Relaxed structures from a DFT study of these cases:
- a 2-atom Pd cluster on W(110), with half a layer of O in threefold hollows (2×1)
- a single Pd adatom on W(110), with half a layer of O in threefold hollows (2×1)
- a 3-atom Pd cluster on W(110), with half a layer of O in threefold hollows (2×1)
- a 4-atom Pd cluster on W(110), with half a layer of O in threefold hollows (2×1)
- a 5-atom Pd cluster on W(110), with half a layer of O in threefold hollows (2×1)
- a 6-atom Pd cluster on W(110), with half a layer of O in threefold hollows (2×1)

They can include metastable forms and reference structures, such as a clean host or a free molecule. Learned potentials proposed many of the starting structures, and made any amorphous part.

A slab (O8Pd4W64), relaxed in r2SCAN+rVV10 with the first 32 atoms held:
76
Lattice="10.9511 0 0 -3.6504 10.3248 0 0 0 26.4" pbc="T T F"
W 0.913 1.291 2
W 3.65 1.291 2
W 6.388 1.291 2
W 9.126 1.291 2
W 0 3.872 2
W 2.738 3.872 2
W 5.476 3.872 2
W 8.213 3.872 2
W -0.913 6.453 2
W 1.825 6.453 2
W 4.563 6.453 2
W 7.301 6.453 2
W -1.825 9.034 2
W 0.913 9.034 2
W 3.65 9.034 2
W 6.388 9.034 2
W 0 0 4.235
W 2.738 0 4.235
W 5.476 0 4.235
W 8.213 0 4.235
W -0.913 2.581 4.235
W 1.825 2.581 4.235
W 4.563 2.581 4.235
W 7.301 2.581 4.235
W -1.825 5.162 4.235
W 0.913 5.162 4.235
W 3.65 5.162 4.235
W 6.388 5.162 4.235
W -2.738 7.744 4.235
W 0 7.744 4.235
W 2.738 7.744 4.235
W 5.476 7.744 4.235
W 3.637 1.305 6.426
W 2.71 3.886 6.444
W 0.897 9.05 6.434
W 0.888 1.314 6.499
W 6.381 1.282 6.489
W 9.111 1.3 6.503
W -0.02 3.902 6.48
W 5.468 3.861 6.468
W 8.197 3.863 6.481
W -0.928 6.477 6.497
W 1.808 6.469 6.477
W 4.56 6.458 6.511
W 7.291 6.461 6.487
W 3.638 9.032 6.486
W 6.372 9.043 6.49
W -1.844 9.064 6.479
W 5.392 0.055 8.638
W 4.461 2.669 8.626
W -0.033 7.829 8.646
W 2.756 0.054 8.671
W 10.877 0.071 8.715
W 1.832 2.602 8.671
W 9.966 2.727 8.735
W 6.356 5.082 8.718
W 3.584 5.181 8.651
W 9.031 5.222 8.692
W 5.501 7.695 8.74
W 2.594 7.831 8.7
W 8.162 7.835 8.724
W 7.298 2.512 8.757
W 0.876 5.219 8.762
W 4.548 10.242 8.753
O 6.711 0.837 9.881
O 1.385 0.959 9.851
O 5.831 3.405 9.882
O 0.57 3.539 9.906
O 4.977 6.009 9.869
O 2.337 6.124 9.892
O 4.097 8.604 9.902
O -1.332 8.809 9.867
Pd 9.498 1.117 10.722
Pd -0.67 6.221 10.695
Pd 7.535 6.329 10.72
Pd 8.635 3.771 10.803

A slab (O8Pd4W64), relaxed in RPBE with the first 32 atoms held:
76
Lattice="10.9511 0 0 -3.6504 10.3248 0 0 0 26.4" pbc="T T F"
W 0.913 1.291 2
W 3.65 1.291 2
W 6.388 1.291 2
W 9.126 1.291 2
W 0 3.872 2
W 2.738 3.872 2
W 5.476 3.872 2
W 8.213 3.872 2
W -0.913 6.453 2
W 1.825 6.453 2
W 4.563 6.453 2
W 7.301 6.453 2
W -1.825 9.034 2
W 0.913 9.034 2
W 3.65 9.034 2
W 6.388 9.034 2
W 0 0 4.235
W 2.738 0 4.235
W 5.476 0 4.235
W 8.213 0 4.235
W -0.913 2.581 4.235
W 1.825 2.581 4.235
W 4.563 2.581 4.235
W 7.301 2.581 4.235
W -1.825 5.162 4.235
W 0.913 5.162 4.235
W 3.65 5.162 4.235
W 6.388 5.162 4.235
W -2.738 7.744 4.235
W 0 7.744 4.235
W 2.738 7.744 4.235
W 5.476 7.744 4.235
W 0.897 1.311 6.525
W 3.63 1.302 6.462
W 6.382 1.288 6.524
W 9.105 1.298 6.538
W 2.71 3.872 6.452
W 5.471 3.871 6.531
W 4.564 6.447 6.527
W -0.924 6.48 6.541
W 1.806 6.462 6.463
W 3.656 9.032 6.54
W 0.9 9.056 6.464
W -0.033 3.887 6.557
W 8.191 3.885 6.569
W 7.289 6.465 6.581
W 6.386 9.032 6.568
W -1.84 9.052 6.561
W 5.397 0.085 8.701
W 4.452 2.647 8.69
W 3.519 5.213 8.673
W 0.039 7.775 8.737
W 2.652 7.834 8.682
W 2.758 0.014 8.763
W 10.882 0.14 8.779
W 7.278 2.513 8.844
W 1.822 2.581 8.758
W 9.944 2.661 8.84
W 0.938 5.16 8.763
W 4.594 10.269 8.847
W 6.396 5.101 8.908
W 9.058 5.321 8.851
W 5.47 7.655 8.902
W 8.152 7.807 8.933
O 6.789 0.851 10
O 1.424 0.98 9.998
O 5.757 3.377 10.008
O 0.47 3.525 9.994
O 4.718 5.947 10.039
O 3.968 8.586 9.998
O -1.215 8.773 10.03
O -0.144 6.226 10.081
Pd 8.422 3.87 10.877
Pd 6.681 9.075 10.883
Pd 6.443 6.343 11.329
Pd -2.03 6.59 11.279

A slab (O8Pd4W64), relaxed in PBEsol with the first 32 atoms held:
76
Lattice="10.9511 0 0 -3.6504 10.3248 0 0 0 26.4" pbc="T T F"
W 0.913 1.291 2
W 3.65 1.291 2
W 6.388 1.291 2
W 9.126 1.291 2
W 0 3.872 2
W 2.738 3.872 2
W 5.476 3.872 2
W 8.213 3.872 2
W -0.913 6.453 2
W 1.825 6.453 2
W 4.563 6.453 2
W 7.301 6.453 2
W -1.825 9.034 2
W 0.913 9.034 2
W 3.65 9.034 2
W 6.388 9.034 2
W 0 0 4.235
W 2.738 0 4.235
W 5.476 0 4.235
W 8.213 0 4.235
W -0.913 2.581 4.235
W 1.825 2.581 4.235
W 4.563 2.581 4.235
W 7.301 2.581 4.235
W -1.825 5.162 4.235
W 0.913 5.162 4.235
W 3.65 5.162 4.235
W 6.388 5.162 4.235
W -2.738 7.744 4.235
W 0 7.744 4.235
W 2.738 7.744 4.235
W 5.476 7.744 4.235
W 3.629 1.303 6.415
W 2.71 3.873 6.406
W 1.808 6.463 6.415
W 0.903 9.058 6.415
W 0.896 1.32 6.464
W 6.381 1.283 6.464
W 9.103 1.298 6.48
W -0.034 3.893 6.497
W 5.47 3.864 6.471
W 8.192 3.885 6.508
W 4.561 6.442 6.465
W -0.918 6.491 6.467
W 7.287 6.465 6.51
W 3.655 9.029 6.483
W 6.384 9.035 6.508
W -1.842 9.061 6.498
W 5.397 0.079 8.605
W 4.451 2.642 8.593
W 3.52 5.207 8.581
W 0.033 7.782 8.629
W 2.651 7.829 8.591
W 2.753 0.018 8.659
W -0.06 0.171 8.668
W 7.27 2.483 8.726
W 1.815 2.585 8.656
W 9.938 2.675 8.732
W 0.941 5.16 8.663
W -1.863 5.355 8.701
W 4.602 10.248 8.74
W 6.403 5.072 8.773
W 5.461 7.629 8.768
W 8.156 7.822 8.799
O 6.802 0.832 9.857
O 1.423 0.982 9.858
O 5.785 3.365 9.864
O 0.457 3.527 9.851
O 4.772 5.931 9.892
O -0.175 6.216 9.933
O 3.996 8.569 9.858
O -1.235 8.766 9.884
Pd 8.337 3.964 10.641
Pd 6.667 9.053 10.66
Pd -2.017 6.599 11.05
Pd 6.5 6.39 11.058

A slab (O8Pd4W64), relaxed in RPBE with the first 32 atoms held:
76
Lattice="10.9511 0 0 -3.6504 10.3248 0 0 0 26.4" pbc="T T F"
W 0.913 1.291 2
W 3.65 1.291 2
W 6.388 1.291 2
W 9.126 1.291 2
W 0 3.872 2
W 2.738 3.872 2
W 5.476 3.872 2
W 8.213 3.872 2
W -0.913 6.453 2
W 1.825 6.453 2
W 4.563 6.453 2
W 7.301 6.453 2
W -1.825 9.034 2
W 0.913 9.034 2
W 3.65 9.034 2
W 6.388 9.034 2
W 0 0 4.235
W 2.738 0 4.235
W 5.476 0 4.235
W 8.213 0 4.235
W -0.913 2.581 4.235
W 1.825 2.581 4.235
W 4.563 2.581 4.235
W 7.301 2.581 4.235
W -1.825 5.162 4.235
W 0.913 5.162 4.235
W 3.65 5.162 4.235
W 6.388 5.162 4.235
W -2.738 7.744 4.235
W 0 7.744 4.235
W 2.738 7.744 4.235
W 5.476 7.744 4.235
W 0.889 1.311 6.545
W 3.623 1.296 6.474
W 6.381 1.291 6.54
W 2.723 3.889 6.49
W 5.479 3.87 6.548
W -0.913 6.473 6.524
W 1.812 6.471 6.484
W 4.559 6.455 6.542
W 7.287 6.456 6.512
W -1.845 9.047 6.538
W 0.892 9.043 6.475
W 3.642 9.04 6.537
W 6.361 9.044 6.515
W 9.103 1.307 6.563
W -0.011 3.891 6.555
W 8.202 3.875 6.555
W 5.34 0.067 8.695
W 4.446 2.651 8.708
W 3.57 5.256 8.723
W 2.651 7.827 8.723
W 8.124 7.829 8.748
W 10.857 0.069 8.773
W 1.829 2.572 8.771
W 6.424 5.122 8.845
W 0.937 5.167 8.775
W 9.07 5.284 8.768
W 0.014 7.744 8.773
W 5.489 7.707 8.804
W -0.919 10.31 8.783
W 7.268 2.534 8.902
W 9.938 2.685 8.894
W 4.562 10.294 8.873
O 6.656 0.776 10.035
O 1.367 0.936 10.002
O 5.747 3.45 10.005
O 0.567 3.569 10.014
O -0.398 6.144 9.991
O 5.001 6.068 9.988
O 4.06 8.601 9.993
O -1.404 8.663 9.974
Pd 8.507 3.937 10.876
Pd 9.869 1.095 11.014
Pd 7.483 1.63 11.873
Pd 9.457 2.781 13.09

A slab (O8Pd4W64), relaxed in PBEsol with the first 32 atoms held:
76
Lattice="10.9511 0 0 -3.6504 10.3248 0 0 0 26.4" pbc="T T F"
W 0.913 1.291 2
W 3.65 1.291 2
W 6.388 1.291 2
W 9.126 1.291 2
W 0 3.872 2
W 2.738 3.872 2
W 5.476 3.872 2
W 8.213 3.872 2
W -0.913 6.453 2
W 1.825 6.453 2
W 4.563 6.453 2
W 7.301 6.453 2
W -1.825 9.034 2
W 0.913 9.034 2
W 3.65 9.034 2
W 6.388 9.034 2
W 0 0 4.235
W 2.738 0 4.235
W 5.476 0 4.235
W 8.213 0 4.235
W -0.913 2.581 4.235
W 1.825 2.581 4.235
W 4.563 2.581 4.235
W 7.301 2.581 4.235
W -1.825 5.162 4.235
W 0.913 5.162 4.235
W 3.65 5.162 4.235
W 6.388 5.162 4.235
W -2.738 7.744 4.235
W 0 7.744 4.235
W 2.738 7.744 4.235
W 5.476 7.744 4.235
W 3.624 1.297 6.418
W 2.725 3.893 6.43
W 1.815 6.475 6.427
W 0.889 9.041 6.414
W 0.889 1.315 6.486
W 6.382 1.288 6.473
W 9.109 1.309 6.506
W -0.012 3.89 6.504
W 5.478 3.872 6.483
W 8.21 3.872 6.503
W -0.91 6.477 6.46
W 4.559 6.457 6.478
W 7.289 6.454 6.459
W 3.644 9.038 6.476
W 6.362 9.041 6.459
W -1.853 9.05 6.481
W 5.328 0.05 8.58
W 4.46 2.666 8.6
W 3.585 5.257 8.614
W 2.653 7.824 8.617
W 8.131 7.83 8.649
W 10.857 0.071 8.67
W 1.843 2.587 8.652
W 6.436 5.106 8.734
W 0.941 5.172 8.661
W -1.858 5.299 8.66
W 0.015 7.745 8.659
W 5.493 7.701 8.693
W -0.905 10.305 8.668
W 4.556 10.276 8.748
W 7.279 2.504 8.775
W 9.952 2.662 8.837
O 5.018 6.055 9.837
O -0.387 6.151 9.845
O 4.067 8.594 9.847
O -1.397 8.664 9.829
O 6.617 0.76 9.881
O 1.462 0.962 9.886
O 5.791 3.427 9.86
O 0.597 3.597 9.875
Pd 8.401 4.04 10.667
Pd 10.545 1.135 10.951
Pd 8.059 1.439 11.198
Pd 9.597 2.867 12.606

A slab (O8Pd5W64), relaxed in r2SCAN+rVV10 with the first 32 atoms held:
77
Lattice="10.9511 0 0 -3.6504 10.3248 0 0 0 26.4" pbc="T T F"
W 0.913 1.291 2
W 3.65 1.291 2
W 6.388 1.291 2
W 9.126 1.291 2
W 0 3.872 2
W 2.738 3.872 2
W 5.476 3.872 2
W 8.213 3.872 2
W -0.913 6.453 2
W 1.825 6.453 2
W 4.563 6.453 2
W 7.301 6.453 2
W -1.825 9.034 2
W 0.913 9.034 2
W 3.65 9.034 2
W 6.388 9.034 2
W 0 0 4.235
W 2.738 0 4.235
W 5.476 0 4.235
W 8.213 0 4.235
W -0.913 2.581 4.235
W 1.825 2.581 4.235
W 4.563 2.581 4.235
W 7.301 2.581 4.235
W -1.825 5.162 4.235
W 0.913 5.162 4.235
W 3.65 5.162 4.235
W 6.388 5.162 4.235
W -2.738 7.744 4.235
W 0 7.744 4.235
W 2.738 7.744 4.235
W 5.476 7.744 4.235
W 9.1 1.302 6.448
W 7.283 6.458 6.442
W 6.374 9.049 6.444
W 0.896 1.295 6.483
W 3.628 1.295 6.468
W 6.37 1.304 6.471
W -0.017 3.876 6.489
W 2.723 3.886 6.499
W 5.457 3.888 6.508
W 8.195 3.877 6.459
W -0.914 6.463 6.457
W 1.814 6.467 6.497
W 4.556 6.474 6.498
W -1.83 9.04 6.494
W 0.904 9.044 6.486
W 3.643 9.055 6.496
W 10.85 0.103 8.644
W 9.032 5.286 8.638
W 8.119 7.813 8.633
W 5.386 0.12 8.686
W 1.819 2.542 8.734
W 7.281 2.542 8.72
W 4.475 2.647 8.705
W 9.927 2.632 8.671
W 6.412 5.141 8.722
W 0.898 5.162 8.734
W -0.026 7.712 8.731
W 5.497 7.726 8.692
W 2.678 7.833 8.734
W -0.901 10.299 8.736
W 4.568 10.311 8.693
W 3.579 5.285 8.753
O 1.316 0.882 9.878
O 6.845 0.91 9.899
O 0.374 3.431 9.871
O 5.877 3.473 9.89
O -0.544 6.074 9.888
O 5.103 6.124 9.912
O -1.496 8.633 9.864
O 4.175 8.694 9.884
Pd 8.601 3.788 10.682
Pd 1.241 8.883 10.7
Pd 3.125 3.66 10.767
Pd 2.202 6.25 10.808
Pd 0.604 4.255 11.784

A slab (O8Pd5W64), relaxed in r2SCAN+rVV10 with the first 32 atoms held:
77
Lattice="10.9511 0 0 -3.6504 10.3248 0 0 0 26.4" pbc="T T F"
W 0.913 1.291 2
W 3.65 1.291 2
W 6.388 1.291 2
W 9.126 1.291 2
W 0 3.872 2
W 2.738 3.872 2
W 5.476 3.872 2
W 8.213 3.872 2
W -0.913 6.453 2
W 1.825 6.453 2
W 4.563 6.453 2
W 7.301 6.453 2
W -1.825 9.034 2
W 0.913 9.034 2
W 3.65 9.034 2
W 6.388 9.034 2
W 0 0 4.235
W 2.738 0 4.235
W 5.476 0 4.235
W 8.213 0 4.235
W -0.913 2.581 4.235
W 1.825 2.581 4.235
W 4.563 2.581 4.235
W 7.301 2.581 4.235
W -1.825 5.162 4.235
W 0.913 5.162 4.235
W 3.65 5.162 4.235
W 6.388 5.162 4.235
W -2.738 7.744 4.235
W 0 7.744 4.235
W 2.738 7.744 4.235
W 5.476 7.744 4.235
W 3.624 1.302 6.445
W 1.818 6.465 6.445
W 0.898 9.046 6.44
W 0.881 1.301 6.482
W 6.365 1.294 6.486
W 9.101 1.297 6.49
W -0.011 3.895 6.489
W 2.724 3.881 6.463
W 5.461 3.874 6.494
W 8.194 3.885 6.496
W -0.914 6.473 6.495
W 4.573 6.467 6.484
W 7.294 6.463 6.495
W 3.639 9.036 6.486
W 6.368 9.043 6.474
W -1.834 9.055 6.48
W 5.361 0.088 8.634
W 2.661 7.821 8.642
W 10.861 0.064 8.708
W 1.806 2.541 8.7
W 7.26 2.536 8.74
W 4.453 2.648 8.693
W 9.915 2.682 8.713
W 0.942 5.167 8.699
W 3.571 5.28 8.658
W 9.068 5.261 8.733
W 0.027 7.736 8.689
W 5.5 7.71 8.742
W 8.142 7.875 8.691
W -0.911 10.308 8.685
W 4.541 10.267 8.741
W 6.376 5.115 8.755
O 6.733 0.85 9.874
O 1.376 0.894 9.881
O 5.841 3.441 9.908
O 0.435 3.501 9.876
O -0.376 6.129 9.892
O 4.958 6.067 9.901
O 4.05 8.611 9.885
O -1.328 8.684 9.878
Pd 9.544 1.105 10.749
Pd 3.017 3.773 10.688
Pd 7.642 6.348 10.708
Pd 8.562 3.721 10.79
Pd 0.017 3.115 11.872

A slab (O8Pd5W64), relaxed in r2SCAN+rVV10 with the first 32 atoms held:
77
Lattice="10.9511 0 0 -3.6504 10.3248 0 0 0 26.4" pbc="T T F"
W 0.913 1.291 2
W 3.65 1.291 2
W 6.388 1.291 2
W 9.126 1.291 2
W 0 3.872 2
W 2.738 3.872 2
W 5.476 3.872 2
W 8.213 3.872 2
W -0.913 6.453 2
W 1.825 6.453 2
W 4.563 6.453 2
W 7.301 6.453 2
W -1.825 9.034 2
W 0.913 9.034 2
W 3.65 9.034 2
W 6.388 9.034 2
W 0 0 4.235
W 2.738 0 4.235
W 5.476 0 4.235
W 8.213 0 4.235
W -0.913 2.581 4.235
W 1.825 2.581 4.235
W 4.563 2.581 4.235
W 7.301 2.581 4.235
W -1.825 5.162 4.235
W 0.913 5.162 4.235
W 3.65 5.162 4.235
W 6.388 5.162 4.235
W -2.738 7.744 4.235
W 0 7.744 4.235
W 2.738 7.744 4.235
W 5.476 7.744 4.235
W 3.626 1.295 6.419
W 2.721 3.879 6.424
W 1.813 6.473 6.428
W 0.895 9.048 6.425
W 0.883 1.309 6.51
W 6.388 1.285 6.485
W 9.108 1.298 6.507
W -0.009 3.908 6.487
W 5.477 3.862 6.479
W 8.201 3.885 6.52
W 4.569 6.448 6.493
W -0.928 6.477 6.518
W 7.302 6.452 6.519
W 3.642 9.028 6.475
W 6.369 9.039 6.484
W -1.837 9.062 6.478
W 5.372 0.058 8.613
W 4.438 2.627 8.601
W 3.564 5.24 8.612
W 2.66 7.816 8.62
W 2.745 0.003 8.679
W 10.859 0.068 8.745
W 1.861 2.569 8.684
W -0.967 2.749 8.71
W 0.952 5.189 8.656
W 0.027 7.754 8.679
W 8.156 7.896 8.693
W 4.553 10.223 8.747
W 7.328 2.487 8.778
W 6.387 5.056 8.788
W 5.518 7.661 8.757
W 9.061 5.211 8.87
O 6.705 0.786 9.875
O 1.363 0.939 9.866
O 5.727 3.34 9.9
O 0.707 3.601 9.947
O 4.898 5.973 9.88
O -0.314 6.192 9.901
O 4.066 8.574 9.873
O -1.311 8.729 9.869
Pd 9.282 1.351 10.685
Pd 7.48 6.578 10.702
Pd 7.407 3.864 11.086
Pd -1.013 3.974 11.143
Pd 8.603 5.459 12.739

A slab (O8Pd5W64), relaxed in r2SCAN+rVV10 with the first 32 atoms held:
77
Lattice="10.9511 0 0 -3.6504 10.3248 0 0 0 26.4" pbc="T T F"
W 0.913 1.291 2
W 3.65 1.291 2
W 6.388 1.291 2
W 9.126 1.291 2
W 0 3.872 2
W 2.738 3.872 2
W 5.476 3.872 2
W 8.213 3.872 2
W -0.913 6.453 2
W 1.825 6.453 2
W 4.563 6.453 2
W 7.301 6.453 2
W -1.825 9.034 2
W 0.913 9.034 2
W 3.65 9.034 2
W 6.388 9.034 2
W 0 0 4.235
W 2.738 0 4.235
W 5.476 0 4.235
W 8.213 0 4.235
W -0.913 2.581 4.235
W 1.825 2.581 4.235
W 4.563 2.581 4.235
W 7.301 2.581 4.235
W -1.825 5.162 4.235
W 0.913 5.162 4.235
W 3.65 5.162 4.235
W 6.388 5.162 4.235
W -2.738 7.744 4.235
W 0 7.744 4.235
W 2.738 7.744 4.235
W 5.476 7.744 4.235
W 9.109 1.305 6.426
W 8.191 3.877 6.419
W 7.285 6.461 6.424
W 6.377 9.055 6.428
W 0.905 1.285 6.476
W 3.632 1.296 6.485
W 6.377 1.319 6.478
W 0 3.867 6.486
W 2.721 3.88 6.507
W 5.447 3.891 6.511
W -0.911 6.444 6.479
W 1.815 6.467 6.521
W 4.555 6.49 6.488
W -1.818 9.03 6.493
W 0.915 9.034 6.519
W 3.636 9.058 6.518
W 10.876 0.075 8.62
W 9.937 2.642 8.613
W 9.003 5.21 8.601
W 8.129 7.825 8.613
W 8.242 0.012 8.68
W 5.421 0.152 8.693
W 1.818 2.482 8.748
W 7.31 2.586 8.679
W 4.473 2.653 8.746
W 6.426 5.152 8.685
W 3.597 5.329 8.709
W 5.517 7.772 8.656
W 0.94 5.07 8.778
W 0.001 7.64 8.788
W -0.868 10.244 8.757
W 2.675 7.795 8.872
O 1.329 0.833 9.872
O 6.901 0.988 9.869
O 0.319 3.371 9.875
O 5.931 3.521 9.868
O -0.658 5.923 9.9
O 5.277 6.186 9.949
O -1.488 8.556 9.88
O 4.252 8.776 9.902
Pd 2.901 3.931 10.688
Pd 1.093 9.164 10.704
Pd 1.024 6.449 11.085
Pd 3.555 6.555 11.142
Pd 2.225 8.046 12.734

A slab (O8Pd5W64), relaxed in r2SCAN+rVV10 with the first 32 atoms held:
77
Lattice="10.9511 0 0 -3.6504 10.3248 0 0 0 26.4" pbc="T T F"
W 0.913 1.291 2
W 3.65 1.291 2
W 6.388 1.291 2
W 9.126 1.291 2
W 0 3.872 2
W 2.738 3.872 2
W 5.476 3.872 2
W 8.213 3.872 2
W -0.913 6.453 2
W 1.825 6.453 2
W 4.563 6.453 2
W 7.301 6.453 2
W -1.825 9.034 2
W 0.913 9.034 2
W 3.65 9.034 2
W 6.388 9.034 2
W 0 0 4.235
W 2.738 0 4.235
W 5.476 0 4.235
W 8.213 0 4.235
W -0.913 2.581 4.235
W 1.825 2.581 4.235
W 4.563 2.581 4.235
W 7.301 2.581 4.235
W -1.825 5.162 4.235
W 0.913 5.162 4.235
W 3.65 5.162 4.235
W 6.388 5.162 4.235
W -2.738 7.744 4.235
W 0 7.744 4.235
W 2.738 7.744 4.235
W 5.476 7.744 4.235
W 8.204 3.873 6.448
W 0.894 1.287 6.497
W 3.639 1.31 6.477
W 6.377 1.312 6.487
W 9.116 1.292 6.464
W -0.01 3.878 6.484
W 2.731 3.893 6.479
W 5.461 3.893 6.481
W -0.933 6.454 6.495
W 1.797 6.473 6.468
W 4.546 6.474 6.48
W 7.287 6.453 6.462
W -1.834 9.03 6.484
W 6.379 9.043 6.461
W 0.882 9.057 6.5
W 3.623 9.053 6.484
W 2.712 0.046 8.721
W 8.218 0.011 8.721
W 5.419 0.154 8.727
W 1.809 2.604 8.671
W 7.268 2.614 8.663
W 9.937 2.609 8.689
W 4.501 2.711 8.733
W 0.915 5.156 8.711
W 6.378 5.17 8.718
W 9.068 5.154 8.657
W 3.58 5.314 8.707
W -0.05 7.717 8.747
W 8.051 7.741 8.696
W 2.624 7.839 8.684
W 5.412 7.763 8.666
W 7.292 10.277 8.664
O 9.659 0.909 9.903
O 6.898 0.996 9.889
O 0.395 3.488 9.869
O 5.986 3.538 9.913
O -0.47 6.043 9.872
O 7.804 6.098 9.914
O 5.024 6.153 9.887
O 4.085 8.666 9.881
Pd 3.045 3.643 10.707
Pd -1.561 8.827 10.684
Pd 4.003 1.038 10.812
Pd 1.312 1.114 10.769
Pd 1.239 8.809 10.756

A slab (O8Pd5W64), relaxed in RPBE with the first 32 atoms held:
77
Lattice="10.9511 0 0 -3.6504 10.3248 0 0 0 26.4" pbc="T T F"
W 0.913 1.291 2
W 3.65 1.291 2
W 6.388 1.291 2
W 9.126 1.291 2
W 0 3.872 2
W 2.738 3.872 2
W 5.476 3.872 2
W 8.213 3.872 2
W -0.913 6.453 2
W 1.825 6.453 2
W 4.563 6.453 2
W 7.301 6.453 2
W -1.825 9.034 2
W 0.913 9.034 2
W 3.65 9.034 2
W 6.388 9.034 2
W 0 0 4.235
W 2.738 0 4.235
W 5.476 0 4.235
W 8.213 0 4.235
W -0.913 2.581 4.235
W 1.825 2.581 4.235
W 4.563 2.581 4.235
W 7.301 2.581 4.235
W -1.825 5.162 4.235
W 0.913 5.162 4.235
W 3.65 5.162 4.235
W 6.388 5.162 4.235
W -2.738 7.744 4.235
W 0 7.744 4.235
W 2.738 7.744 4.235
W 5.476 7.744 4.235
W 0.894 1.298 6.534
W 3.625 1.295 6.515
W 6.37 1.301 6.514
W 9.101 1.305 6.492
W -0.015 3.877 6.541
W 2.719 3.888 6.548
W 8.196 3.877 6.501
W -0.912 6.462 6.502
W 7.281 6.458 6.484
W -1.83 9.04 6.54
W 0.904 9.044 6.533
W 3.641 9.05 6.546
W 6.37 9.052 6.483
W 5.457 3.885 6.553
W 1.815 6.466 6.551
W 4.552 6.47 6.551
W 10.848 0.109 8.721
W 9.032 5.284 8.718
W 8.111 7.825 8.706
W 5.384 0.113 8.773
W 7.277 2.546 8.8
W 1.811 2.565 8.838
W 4.469 2.646 8.779
W 9.931 2.655 8.769
W 6.406 5.145 8.804
W 0.888 5.173 8.84
W -0.035 7.727 8.825
W 5.489 7.728 8.772
W 2.667 7.832 8.841
W -0.915 10.31 8.825
W 4.561 10.312 8.775
W 3.571 5.273 8.861
O 1.306 0.885 10.005
O 6.847 0.913 10.017
O 0.37 3.456 10.028
O 5.87 3.468 10.005
O -0.559 6.088 10.008
O 5.125 6.132 10.038
O -1.518 8.635 9.985
O 4.192 8.701 10.012
Pd 8.54 3.808 10.821
Pd 3.207 3.6 10.94
Pd 1.231 8.903 10.859
Pd 2.208 6.208 10.98
Pd 0.753 4.117 12.11

A slab (O8Pd5W64), relaxed in PBEsol with the first 32 atoms held:
77
Lattice="10.9511 0 0 -3.6504 10.3248 0 0 0 26.4" pbc="T T F"
W 0.913 1.291 2
W 3.65 1.291 2
W 6.388 1.291 2
W 9.126 1.291 2
W 0 3.872 2
W 2.738 3.872 2
W 5.476 3.872 2
W 8.213 3.872 2
W -0.913 6.453 2
W 1.825 6.453 2
W 4.563 6.453 2
W 7.301 6.453 2
W -1.825 9.034 2
W 0.913 9.034 2
W 3.65 9.034 2
W 6.388 9.034 2
W 0 0 4.235
W 2.738 0 4.235
W 5.476 0 4.235
W 8.213 0 4.235
W -0.913 2.581 4.235
W 1.825 2.581 4.235
W 4.563 2.581 4.235
W 7.301 2.581 4.235
W -1.825 5.162 4.235
W 0.913 5.162 4.235
W 3.65 5.162 4.235
W 6.388 5.162 4.235
W -2.738 7.744 4.235
W 0 7.744 4.235
W 2.738 7.744 4.235
W 5.476 7.744 4.235
W 9.098 1.304 6.436
W -0.914 6.462 6.441
W 7.282 6.46 6.433
W 6.372 9.052 6.433
W 0.894 1.295 6.469
W 3.626 1.297 6.46
W 6.368 1.306 6.456
W -0.017 3.876 6.476
W 2.721 3.888 6.492
W 5.455 3.889 6.496
W 8.194 3.879 6.45
W 1.814 6.468 6.489
W 4.554 6.475 6.483
W -1.831 9.04 6.481
W 0.904 9.046 6.477
W 3.641 9.057 6.48
W 10.851 0.11 8.62
W 9.032 5.295 8.615
W 8.115 7.823 8.611
W 5.389 0.133 8.667
W 1.809 2.544 8.712
W 7.268 2.546 8.696
W 9.923 2.639 8.65
W 4.472 2.658 8.689
W 6.404 5.144 8.699
W 0.883 5.163 8.717
W 3.583 5.295 8.737
W -0.04 7.714 8.704
W 5.486 7.731 8.665
W 2.68 7.847 8.713
W -0.906 10.301 8.714
W 4.559 10.315 8.665
O -1.493 8.635 9.843
O 1.318 0.88 9.856
O 6.851 0.913 9.877
O 0.371 3.42 9.854
O 5.88 3.478 9.872
O -0.546 6.082 9.868
O 5.112 6.131 9.892
O 4.183 8.701 9.863
Pd 8.599 3.795 10.636
Pd 3.112 3.685 10.727
Pd 1.24 8.876 10.653
Pd 2.205 6.26 10.767
Pd 0.628 4.29 11.716

A slab (O8Pd5W64), relaxed in RPBE with the first 32 atoms held:
77
Lattice="10.9511 0 0 -3.6504 10.3248 0 0 0 26.4" pbc="T T F"
W 0.913 1.291 2
W 3.65 1.291 2
W 6.388 1.291 2
W 9.126 1.291 2
W 0 3.872 2
W 2.738 3.872 2
W 5.476 3.872 2
W 8.213 3.872 2
W -0.913 6.453 2
W 1.825 6.453 2
W 4.563 6.453 2
W 7.301 6.453 2
W -1.825 9.034 2
W 0.913 9.034 2
W 3.65 9.034 2
W 6.388 9.034 2
W 0 0 4.235
W 2.738 0 4.235
W 5.476 0 4.235
W 8.213 0 4.235
W -0.913 2.581 4.235
W 1.825 2.581 4.235
W 4.563 2.581 4.235
W 7.301 2.581 4.235
W -1.825 5.162 4.235
W 0.913 5.162 4.235
W 3.65 5.162 4.235
W 6.388 5.162 4.235
W -2.738 7.744 4.235
W 0 7.744 4.235
W 2.738 7.744 4.235
W 5.476 7.744 4.235
W 0.904 1.287 6.519
W 3.63 1.296 6.535
W 6.375 1.313 6.525
W 9.106 1.305 6.463
W -0.001 3.872 6.533
W 8.187 3.879 6.458
W -0.91 6.447 6.529
W 4.55 6.481 6.539
W 7.28 6.461 6.464
W -1.819 9.032 6.538
W 6.374 9.055 6.466
W 2.717 3.88 6.559
W 5.444 3.886 6.557
W 1.813 6.468 6.579
W 0.913 9.033 6.573
W 3.633 9.051 6.568
W 10.874 0.085 8.695
W 9.932 2.645 8.688
W 8.995 5.216 8.677
W 5.507 7.772 8.735
W 8.125 7.83 8.685
W 8.235 0.018 8.757
W 5.415 0.14 8.784
W 1.808 2.5 8.839
W 7.301 2.59 8.756
W 4.472 2.655 8.838
W 6.411 5.162 8.768
W 3.577 5.311 8.821
W -0.878 10.258 8.849
W 0.921 5.089 8.883
W -0.006 7.655 8.9
W 2.672 7.799 8.985
O 1.318 0.842 9.998
O 6.912 0.995 9.988
O 0.295 3.373 9.997
O 5.943 3.527 9.991
O -0.696 5.928 10.033
O -1.517 8.565 10.004
O 4.272 8.789 10.023
O 5.308 6.211 10.085
Pd 2.953 3.864 10.859
Pd 1.111 9.176 10.882
Pd 0.969 6.437 11.3
Pd 3.538 6.543 11.318
Pd 2.193 8.015 13.023
